Calculated properties

PdSBr2 (space group P-1, #2) was studied in r²SCAN+rVV10, where its formation energy equals -0.3 eV/atom.
Within r2SCAN, HfVAl (space group Cm, #8) is found to have a calculated density of 8.26 g/cm3, a cohesive energy of 5.18 eV/atom and a Fermi-level density of states of 0.686 per eV per atom.
MnSnAs2 (space group Pna21) was studied in PBEsol, where its V/N equals 25 Å^3/atom.
Within PBE, Ta5W2B12 (space group Immm, #71) is found to have a total magnetic moment per atom of 0.0 Bohr magnetons per atom.